[HSE06-D3(BJ)//r²SCAN+rVV10] Si(111), with one H on each top Si atom, etch step (*Si)SiCl3 + H2O(g) → *SiH + SiCl3(OH)(g) (H2O breaking the last Si-Si back bond), 1.15 nm² cell (remark: its k-points omit Γ, so the gap may be too wide): vacuum-aligned lowest unoccupied level of the product slab, free of gaseous products = -3.43 eV
[HSE06-D3(BJ)//r²SCAN+rVV10] low-cristobalite SiO2(101) carrying 4.9 single (Q³) SiOH groups per 100 Å², reaction O-Si(OEt)3* + H → O-Si(OEt)2(OCHMe)* + H2 (hydrogen abstraction by a radical; following O-H* + Si(OEt)4 → O-Si(OEt)3* + EtOH; the grafted Si is bonded to one O of the surface), in-plane supercell area of 1.63 nm²: vacuum-aligned lowest empty level of the slab after reaction and purge of any gaseous product = -1.25 eV
[r²SCAN+rVV10] dimerized Si0.5Ge0.5(100) with OH at the Si end and H at the Ge end of each dimer, on alternating sides of the row, etch step (*Ge)2(*GeH)Si(OH) + HBr(g) → (*Ge)2(*GeH)SiBr + H2O(g) (HBr replacing OH), Si center, neighbors before reaction O (1.66 Å), Ge (2.39 Å), Ge (2.39 Å) and Ge (2.46 Å), scission of the 1.66 Å bond, 1.22 nm² cell (remark: its k-points omit Γ, so the gap may be too wide; one random arrangement of the alloy): vacuum-aligned lowest unoccupied level of the product slab, free of gaseous products = -3.39 eV
[r²SCAN+rVV10] (111) surface of germanium with every outermost atom terminated by a single hydrogen atom, etch step (*Ge)3GeH + HCl(g) → (*Ge)3GeCl + H2(g) (HCl replacing H), simulation cell of 1.25 nm² (remark: its k-points omit Γ, so the gap may be too wide): vacuum-aligned lowest unoccupied level of the product slab, free of gaseous products = -3.50 eV